DFT results

Formula & Symmetry & System & Theory & Remark & Surface formation energy [J/m2] \\
\hline
AlAg₁₁Li₄ (1 1 1) surface & I4/mmm, No. 139 & - & DFT-r2SCAN & - & 0.8 \\
Pt₃IrSi₂ (1 0 0) surface & P4̄m2, No. 115 & - & DFT-r2SCAN & - & 2.0 \\
Zn2ScSbO6 & R3 & (2-1-16) surface & DFT-r2SCAN & may be polar & 1.5 \\
L21 SnZrNi₂ (3 3 1) surface & - & nonmagnetic calculation & DFT-r2SCAN & - & 1.7 \\
carbonyl sulfide (112̄3) surface & R3m, No. 160 & - & r2SCAN+rVV10 & - & 0.1 \\
Pd₆Y₂B (101̄1) surface & R3̄m, No. 166 & - & DFT-r2SCAN & - & 1.3 \\
TaBa₂TlO₆ (112̄3) surface & R3̄, No. 148 & - & DFT-r2SCAN & may be polar & 1.2 \\
InSe3 & P1 & (011) surface & r2SCAN+rVV10 & - & 0.2 \\
Ga₂BeGeAs₄ (1 0 3) surface & I4̄2m, No. 121 & - & r2SCAN+rVV10 & - & 1.1 \\
Sr15Cu(O2)16 & C2/m & (110) surface & DFT-r2SCAN & - & 0.7 \\
ScFe4P2 & P42/mnm & (211) surface & DFT-r2SCAN & - & 1.6 \\
CsCl-type RhIn & Pm-3m & (211) surface & r2SCAN+rVV10 & - & 1.7 \\
zircon-type yttrium orthovanadate (1 0 0) surface & - & - & r2SCAN+rVV10 & - & 0.8 \\
MoVTiN₃ (31̄2̄1) surface & R3, No. 146 & - & DFT-PBEsol & - & 3.3 \\
ZrHfInLiS₆ (0 2 1) surface & C2/c, No. 15 & - & r2SCAN+rVV10 & may be polar & 0.7 \\
HfZnN₂ (112̄0) surface & P3m1, No. 156 & - & r2SCAN+rVV10 & - & 2.0 \\
Be₅CuHf₃ (101̄0) surface & P6̄2m, No. 189 & - & DFT-r2SCAN & - & 2.5 \\
Al₂In₂PtPd₇ (0 1 3) surface & Pm, No. 6 & - & DFT-r2SCAN & - & 1.4 \\
Zn2Ge3O8 & P4332 & (100) surface & DFT-r2SCAN & may be polar & 1.8 \\
Ca7CuZn8O16 & Pmn21 & (120) surface & DFT-PBEsol & - & 1.2 \\
ZnGe(BO3)2 & R-3 & (01-12) surface & DFT-r2SCAN & - & 1.0 \\
Al₃VZr₂ (1 1 0) surface & Cmcm, No. 63 & - & DFT-r2SCAN & - & 1.8 \\
chromium germanium carbide MAX phase (101̄1) surface & - & - & DFT-PBEsol & - & 1.9 \\
ZnSc₄HfAs₆O₂₄ (1 0 0) surface & Imm2, No. 44 & - & DFT-r2SCAN & - & 0.7 \\
ZrLi₂TeO₆ (011̄5) surface & R3, No. 146 & - & DFT-r2SCAN & may be polar & 1.6 \\
AlInMgS₄ (1 0 0) surface & Pnma, No. 62 & - & r2SCAN+rVV10 & - & 0.6 \\
IrSiP (1 1 0) surface & Pmn2₁, No. 31 & - & DFT-r2SCAN & - & 1.6 \\
AuCu₂O₄ (1 0 0) surface & C2/c, No. 15 & - & r2SCAN+U+rVV10 & - & 1.5 \\
Ba7Nb2O12 & P2/c & (101) surface & DFT-r2SCAN & - & 0.8 \\
Al₂Ni₃Mg₃ (0001) surface & R3̄m, No. 166 & nonmagnetic calculation & DFT-r2SCAN & - & 1.6 \\
AlZn₂CuSe₄ (1 0 1) surface & I4̄2m, No. 121 & - & DFT-r2SCAN & - & 0.5 \\
Pt₂EuSi₂ (1 0 0) surface & I4/mmm, No. 139 & - & DFT-r2SCAN & - & 1.1 \\